triclinic Cu8In4Al4SbTe15 (space group No. 1) was studied in HSEsol, where its energy of formation equals -0.40 eV/atom.

Within r2SCAN+rVV10, Bi24NbAs7S48 (space group P1) is found to have an energy of formation of -0.36 eV/atom.

rhombohedral Zn2Ni3SbO8 (space group No. 166) was studied in r²SCAN, where its energy of formation equals -1.44 eV/atom.

monoclinic Ag2AuBr6 (space group No. 14) was studied in r²SCAN, where its energy of formation equals -0.31 eV/atom.

monoclinic niobium triselenide (space group No. 11) was studied in r2SCAN+D4, where its energy of formation equals -0.80 eV/atom.

Within r²SCAN, Zr48CrSi15 (space group P1) is found to have an energy of formation of -0.54 eV/atom.

Within r2SCAN+rVV10, 1T-nickel ditelluride (space group No. 164) is found to have an energy of formation of -0.24 eV/atom. Experiment gives it a formation enthalpy of -21 kcal/mol (298 K).

Within r2SCAN+rVV10, rhombohedral Sr3Bi2Te2S4 (space group No. 166) is found to have an energy of formation of -1.50 eV/atom.

cubic Sc2Ir2O7 (space group No. 227) was studied in r²SCAN, where its energy of formation equals -2.19 eV/atom.

trigonal W2AlSi3 (space group No. 151) was studied in r2SCAN+rVV10, where its energy of formation equals -0.28 eV/atom.

Within r²SCAN, orthorhombic AcIr2Ga4 (space group No. 62) is found to have an energy of formation of -0.68 eV/atom.

triclinic FeTi16Sn3O40 (space group No. 1) was studied in r²SCAN, where its energy of formation equals -2.98 eV/atom.

Within r2SCAN+rVV10, tetragonal Ca2HgZn2Se5 (space group No. 119) is found to have an energy of formation of -1.12 eV/atom.

Within GGA-PBEsol, CuAsTe (space group Pnma) is found to have an energy of formation of 0.00 eV/atom.

La3Mg2Ag3In (space group Amm2) was studied in r²SCAN, where its energy of formation equals -0.36 eV/atom.

Within r²SCAN, orthorhombic Ta3GaSi (space group No. 26) is found to have an energy of formation of -0.52 eV/atom.

orthorhombic Mn2FeSn3 (space group No. 65) was studied in r2SCAN+rVV10, where its energy of formation equals -0.05 eV/atom.

hexagonal Zr5InPb3 (space group No. 193) was studied in r²SCAN, where its energy of formation equals -0.41 eV/atom.

Within r2SCAN+rVV10, perovskite potassium magnesium fluoride is found to have an energy of formation of -3.62 eV/atom.

Within r2SCAN+rVV10, Sr2Cu2In (space group R-3m) is found to have an energy of formation of -0.16 eV/atom.

Within r2SCAN+rVV10, BaSrO2 (space group R-3m) is found to have an energy of formation of -2.92 eV/atom.

CuCd2(PO4)2 (space group P-1) was studied in r2SCAN+U, where its energy of formation equals -2.03 eV/atom.

Zn3(AsO4)2·4H2O (space group P-1) was studied in HSE, where its energy of formation equals -1.27 eV/atom.

Within r²SCAN, monoclinic Ir32In15B32P (space group No. 12) is found to have an energy of formation of -0.21 eV/atom.

orthorhombic Pd2AgBi (space group No. 51) was studied in r2SCAN+rVV10, where its energy of formation equals -0.14 eV/atom.

monoclinic Zn2HfO4 (space group No. 12) was studied in HSE, where its energy of formation equals -2.38 eV/atom.

TaNb2Pd (space group Cmmm) was studied in r²SCAN, where its energy of formation equals -0.18 eV/atom.

Within r²SCAN, tetragonal Fe6CoGa (space group No. 123) is found to have an energy of formation of -0.10 eV/atom.

Within r²SCAN, RhSe2 (space group Pnma) is found to have an energy of formation of -0.52 eV/atom.

Ti2PtAl3 (space group Cmmm) was studied in r²SCAN, where its energy of formation equals -0.72 eV/atom.

monoclinic Ag2ZrSe3 (space group No. 12) was studied in r²SCAN, where its energy of formation equals -0.82 eV/atom.

ZrTiTe4 (space group P2/m) was studied in r2SCAN+D4, where its energy of formation equals -0.93 eV/atom.